* amorphous In-Ga-Zn-O (In:Ga:Zn = 2:1:1), O atom (bonded to 2 In and 1 Ga; 1.84 Å from the defect) at an O vacancy holding two H (charge +2; as one H on metal and a hydroxyl; the missing O was bonded to 3 In; nearest metals In at 1.9 Å, In at 2.1 Å, In at 2.3 Å, In at 3.1 Å and Ga at 3.3 Å): HSE06 on r2SCAN geometries (remark: such values missed their lab check; a learned potential made the glass; the sign means little, as η is near 1) electric quadrupole coupling constant C_Q of the O-17 nucleus 3.59 MHz
* clean (0001) surface of the β polymorph of Si<sub>3</sub>N<sub>4</sub>, band of the antisymmetric C-H stretch of CH3 bonded to N (the higher in wavenumber of 2 such; 4 modes per cell) at the reacting site after the step Hf(NEtMe)4 → Hf(NEtMe)3* + NEtMe*, cell covering 1.5 square nanometres: r2SCAN+rVV10 (remark: not checked against measurements; the product may have lower forms) per-cell infrared absorption intensity for light polarized normal to the surface 6.5 km/mol
* amorphous SiO<sub>2</sub> surface at a coverage of 4.1 OH per nm², F atom (in FXe; bonded to Xe) of reacted XeF2 (split into FXe (on O) and F (on Si)), surface coverage 0.69 nm⁻²: r2SCAN ΔSCF on r2SCAN+rVV10 geometries (remark: not checked against measurements; one small patch, and a learned potential made the glass; the surface is metastable, as it has a lower form; other products may be lower) initial-state term of ΔE<sub>B</sub>(F 1s) relative to F attached to Xe in XeF<sub>2</sub> gas -0.15 eV
* hexagonal Hf5 Ni1 Sn3 (P6<sub>3</sub>/mcm), crystal structure from r2SCAN: PBEsol + Boltzmann transport with a constant relaxation time (remark: the same calculation in r2SCAN missed its lab check on Hall coefficients for a constant mean free path; a component's sign depends on the scattering that is assumed; so anisotropic that a polycrystal's value can lie far from the mean) ordinary Hall effect (OHE) coefficient in a weak a-axis magnetic field at 295 K (negative for electrons) -1.69 ×10⁻¹⁰ m³/C, initial slope dρ_H/dB of the ordinary Hall resistivity at 295 K for B ∥ c (negative if electron-like) -6.54 ×10⁻¹⁰ m³/C, direction-averaged ordinary low-field Hall coefficient R<sub>H</sub> at 295 K (negative for electrons) -3.30 ×10⁻¹⁰ m³/C
* HCl-adsorbed a-Al<sub>2</sub>O<sub>3</sub> (7.2 HCl/nm², initially bare surface), simulation cell with a 1.11 nm² cross-section parallel to the surface: r2SCAN+rVV10 (remark: a rebuilt layer, which a real surface needn't reach; one patch of a glass that a learned potential made) mean Bader charge before the modification, lifted surface O bonded to 1 H of the added atoms -1.69 e, average Bader atomic charge after the modification, for lifted surface O bonded to 1 of the added H -1.52 e, mean intact O–Al back-bond length prior to modification for a raised surface O atom that binds 1 added H 1.685 Å, average length of the intact O–Al back bonds after surface modification (lifted surface O bonded to 1 added H) 1.841 Å
* the gas-phase dissociative ionization e⁻ + CO2 → CO⁺ + O + 2 e⁻: r2SCAN-D4//ωB97X-D3(BJ) (remark: not checked against measurements) thermochemical threshold at 0 K 19.68 eV
* amorphous In-Ga-Zn oxide (In:Ga:Zn = 5:1:3), Zn atom (bonded to 3 O; 3.01 Å from the defect) at interstitial H (charge +1; as a hydroxyl; nearest metals Zn at 2.3 Å, In at 2.6 Å, In at 2.7 Å, In at 2.7 Å and Zn at 3.0 Å): LAK on r2SCAN geometries (remark: such values missed their lab check; a learned potential made the glass) ⁶⁷Zn NMR quadrupolar coupling parameter C_Q 55.6 MHz
* second transition state for cleavage of the Si–O bond in the SiO<sub>2</sub> cluster model Si(OH)<sub>3</sub>-OSi(OH)<sub>3</sub> by OH⁻ in water, no further explicit waters, etchant at 1 mol/L, associative path; at this point: Si-O breaks: ωB97M-V/SMD//B3LYP-D4 Wiberg bond index (WBI) for the Si-O bond to the departing group 0.24, central Si atomic charge (IAO) 1.89 e, IAO partial charge of the leaving oxygen atom -1.10 e
* yttrium and tantalum co-doped ZrO<sub>2</sub>, monoclinic P21/c polymorph, 6.25% and 6.25% of cation sites respectively, epitaxial constraint: polar phase (001), biaxial strain -2%, orientation of lowest energy for this phase, 1 SQS, Zr<sub>28</sub>Y<sub>2</sub>Ta<sub>2</sub>O<sub>64</sub>: r2SCAN+rVV10 (remark: not checked against measurements) minimum pseudocubic lattice parameter 4.967 Å, second-longest pseudocubic lattice parameter 5.168 Å, longest edge of the pseudocubic cell 5.363 Å
* post-reaction complex of the ligand exchange SiBr<sub>4</sub> + AlH(CH<sub>3</sub>)<sub>2</sub> → SiHBr<sub>3</sub> + Al(CH<sub>3</sub>)<sub>2</sub>Br in the gas phase, singlet spin state: r2SCAN-D4//ωB97X-D3(BJ) (remark: not checked against measurements) enthalpy relative to the separated reactants at 298 K -119.1 kJ mol⁻¹
* Mo(110) (clean surface), reaction MoCl5 → MoCl4* + Cl* at a full inhibitor layer of pentanenitrile (bound by BuCN → C5H8N* + ½ H2; 2.6 per nm²), surface cell area 1.54 nm², p = 10 Pa: transition-state theory on rev-vdW-DF2//r2SCAN+rVV10 (remark: not checked against measurements; other bonds change too; the product can fall back, so it assumes a further step that takes 1 s; with estimated vibrations) log₁₀ of the net reaction rate per surface site (s⁻¹) at 250 °C, side reactions ignored 3.5, log₁₀ of the net reaction rate per surface site (s⁻¹) at 400 °C, side reactions ignored -0.4, log₁₀ of the net reaction rate per surface site (s⁻¹) at 550 °C, side reactions ignored -2.9
* near-interface V_Ge in a SiO<sub>2</sub>/Si<sub>0.75</sub>Ge<sub>0.25</sub>(001) stack (Si<sub>0.75</sub>Ge<sub>0.25</sub> strained to the Si lattice), 2.1 Å into the Si0.75Ge0.25 from interface 1, at a site bonded to 1 Ge + 3 Si, Fermi level at the VBM of Si0.75Ge0.25, against Ge: HISS (remark: one site in one model; a lower state of another sort isn't counted; not checked against measurements) formation energy (q = -1) 3.31 eV